reaction Si2H6(a) + I(a) → SiH3SiH2(a) + HI(a) on Si-terminated (112) tetragonal MoSi2 precovered to 5.6 I per nm², 1.24 nm² cell by rev-vdW-DF2 (remark: the surface itself rearranges; the layer rearranges into a higher form than its reference, and a lower one may exist; the search may have missed a lower arrangement of the layer) => Si-H distance in the transition state (breaking bond) 1.98 Å, H-I distance in the transition state (forming bond) 1.89 Å, magnitude of the transition state's imaginary frequency (rigid slab) 441 cm-1, net Bader charge on the adsorbate in the transition state -0.09 e, zero-point correction to the forward barrier -0.12 eV
the reaction SiH3N(CH3)2* → SiH2N(CH3)2* + H* on Si-terminated TaSi2(10-12) precovered with 7.9 CH3 per nm², 1.53 nm² cell by rev-vdW-DF2 (remark: the layer has a lower arrangement that the search missed; the surface itself rearranges) => Si-H distance in the transition state (breaking bond) 2.12 Å, magnitude of the transition state's imaginary frequency (rigid slab) 339 cm-1, net Bader charge on the adsorbate in the transition state -0.80 e, zero-point correction to the forward barrier 0.01 eV
elementary step SiH2OC(CH3)(CHC(CH3)(O))* → SiHOC(CH3)(CHC(CH3)(O))* + H* over the Pt(111) slab by rev-vdW-DF2 (remark: the saddle is mainly another motion than the bond's breaking) => Si-H distance in the transition state (breaking bond) 1.53 Å, magnitude of the transition state's imaginary frequency (rigid slab) 155 cm-1, net Bader charge on the adsorbate in the transition state 0.55 e, zero-point correction to the forward barrier -0.05 eV
decomposition of SiH4* to SiH3* + H* over silicon-terminated NbSi2(10-12) with preadsorbed niobium (16.9 atoms/nm²), 1.53 nm² cell by rev-vdW-DF2 (remark: the surface itself rearranges; counts from the reactant's rearranged layer; the layer is metastable) => Si-H distance in the transition state (breaking bond) 1.90 Å, magnitude of the transition state's imaginary frequency (rigid slab) 144 cm-1, net Bader charge on the adsorbate in the transition state -1.27 e, zero-point correction to the forward barrier -0.02 eV
reaction Si2H6* + F* → SiH3SiH2* + HF* on Si-terminated IrSi(011) (axes b < a < c) precovered with 5.1 F per nm², 1.57 nm² cell by rev-vdW-DF2 (remark: the barrier may be too high, as the path starts above the reactants' lowest state; the saddle has no imaginary mode on a rigid slab; DFT didn't follow the whole path) => Si-H distance in the transition state (breaking bond) 1.60 Å, H-F distance in the transition state (forming bond) 2.58 Å, net Bader charge on the adsorbate in the transition state -0.28 e, zero-point correction to the forward barrier -0.01 eV
Si2H6* → SiH3SiH2* + H* on Si-terminated C54-TiSi2(111) with preadsorbed CH3 at 10.3 nm⁻², 1.36 nm² cell by rev-vdW-DF2 (remark: the layer has a lower arrangement that the search missed; the surface itself rearranges; counts from the reactant's rearranged layer; may include a further rebuilding of the surface; the barrier may be too low, as DFT didn't follow the whole path) => Si-H distance in the transition state (breaking bond) 2.34 Å, magnitude of the transition state's imaginary frequency (rigid slab) 100 cm-1, net Bader charge on the adsorbate in the transition state -0.68 e, zero-point correction to the forward barrier -0.08 eV
the reaction SiHI2* → SiI2* + H* on Si-terminated Mo3Si(110) precovered with 4.4 Cl per nm², 1.35 nm² cell by rev-vdW-DF2 => Si-H distance in the transition state (breaking bond) 2.47 Å, magnitude of the transition state's imaginary frequency (rigid slab) 416 cm-1, net Bader charge on the adsorbate in the transition state -0.51 e, zero-point correction to the forward barrier -0.06 eV